Simulation summary

Within r²SCAN, RbMgRhF₆ [Imma, No. 74] is found to have a nearest neighbours (Mg–F) of 1.92 Å, a nearest neighbours (Rh–F) of 1.97 Å and a nearest neighbours (Rb–F) of 2.95 Å.

Ag₂Zn₂Sn [P4/mbm, No. 127] was studied in r²SCAN, where its nearest neighbours (Zn–Zn) equals 2.67 Å, its nearest neighbours (Ag–Zn) equals 2.72 Å and its nearest neighbours (Sn–Sn) equals 2.91 Å.

Within r2SCAN+rVV10, C₁₀H₁₁NO₂S [P1̄, No. 2] is found to have a nearest neighbours (C–H) of 1.08 Å, a nearest neighbours (C–O) of 1.21 Å, a nearest neighbours (C–N) of 1.34 Å, a nearest neighbours (C–C) of 1.39 Å and a nearest neighbours (C–S) of 1.77 Å.

TaFe₂Ir [P4/mmm, No. 123] was studied in r²SCAN, where its nearest neighbours (Fe–Ir) equals 2.66 Å and its nearest neighbours (Ta–Fe) equals 2.66 Å.

Zr₂Ni₂GaBi [I4̄2d, No. 122] was studied in r²SCAN, where its nearest neighbours (Zr–Ni) equals 2.53 Å, its nearest neighbours (Ni–Ga) equals 2.59 Å and its nearest neighbours (Ni–Bi) equals 2.66 Å.

Within r²SCAN, ScMnNiP₂ [I4̄m2, No. 119] is found to have a nearest neighbours (P–P) of 2.24 Å, a nearest neighbours (Mn–P) of 2.28 Å, a nearest neighbours (Ni–P) of 2.28 Å and a nearest neighbours (Sc–P) of 2.87 Å.

Within r²SCAN, Au₃Zn₂Ga₂ [C2/m, No. 12] is found to have a nearest neighbours (Au–Ga) of 2.56 Å and a nearest neighbours (Au–Zn) of 2.64 Å.

NaTl3Ce2S6 [C2/m] was studied in r2SCAN+rVV10, where its nearest neighbours (Ce–S) equals 2.71 Å, its nearest neighbours (Na–S) equals 2.88 Å and its nearest neighbours (Tl–S) equals 3.12 Å.